| Crystal | Space group | Theory | Result |
|---|---|---|---|
| intermetallic Hf$_{6}$RuZn | No. 139 | DFT (r2SCAN) | interband imaginary permittivity ε″ at 3 eV 13; interband imaginary permittivity ε″ at 5 eV 8.8 |
| intermetallic Sc$_{3}$AuZn$_{8}$ | No. 160 | DFT (r2SCAN) | interband imaginary permittivity ε″ at 3 eV 11; interband imaginary permittivity ε″ at 5 eV 12 |
| intermetallic MnRh$_{5}$Ga$_{4}$ | No. 123 | DFT (r2SCAN) | interband imaginary permittivity ε″ at 0.5 eV 27; interband imaginary permittivity ε″ at 0.75 eV 26; interband imaginary permittivity ε″ at 1 eV 27; interband imaginary permittivity ε″ at 1.25 eV 24; interband imaginary permittivity ε″ at 1.5 eV 21; interband imaginary permittivity ε″ at 2 eV 20 |
| V2SnC | R-3m | DFT (r2SCAN) | interband imaginary permittivity ε″ at 0.5 eV 56; interband imaginary permittivity ε″ at 0.75 eV 60; interband imaginary permittivity ε″ at 1 eV 40; interband imaginary permittivity ε″ at 1.25 eV 33; interband imaginary permittivity ε″ at 1.5 eV 25; interband imaginary permittivity ε″ at 2 eV 18 |
| Y2Ni4Ge3Si | P-4m2 | DFT (r2SCAN) | interband imaginary permittivity ε″ at 3 eV 9.6; interband imaginary permittivity ε″ at 5 eV 9.6 |
| PaCoGeH | No. 187 | DFT (r2SCAN) | interband imaginary permittivity ε″ at 0.5 eV 27; interband imaginary permittivity ε″ at 0.75 eV 13; interband imaginary permittivity ε″ at 1 eV 16; interband imaginary permittivity ε″ at 1.25 eV 25; interband imaginary permittivity ε″ at 1.5 eV 33; interband imaginary permittivity ε″ at 2 eV 28 |
| intermetallic EuZn$_{13}$ | No. 226 | DFT (r2SCAN) | interband imaginary permittivity ε″ at 0.5 eV 57; interband imaginary permittivity ε″ at 0.75 eV 46; interband imaginary permittivity ε″ at 1 eV 52; interband imaginary permittivity ε″ at 1.25 eV 59; interband imaginary permittivity ε″ at 1.5 eV 46; interband imaginary permittivity ε″ at 2 eV 41 |
| Ru6ZnP4 | P-6m2 | DFT (r2SCAN) | interband imaginary permittivity ε″ at 3 eV 16; interband imaginary permittivity ε″ at 5 eV 13 |